DFT results

CuCr2O4 (space group I41/amd)
functional: r2SCAN+U with the gap of HSE06, with independent particles
imaginary part of the film's refractive index at 365 nm: 0.73
365 nm refractive index (RI) of the film: 1.91

Li2Sr2Zn (space group Immm)
functional: r2SCAN+rVV10, with independent particles
imaginary part of the film's refractive index at 365 nm: 1.67
365 nm refractive index (RI) of the film: 0.70

Sr2Hf3O8 (space group P-1)
functional: r2SCAN with the gap of HSE06, with independent particles
imaginary part of the film's refractive index at 365 nm: 0.00
365 nm refractive index (RI) of the film: 2.05

PrPdSb (space group P6_3/mmc)
functional: r2SCAN, with independent particles
imaginary part of the film's refractive index at 365 nm: 2.27
365 nm refractive index (RI) of the film: 2.79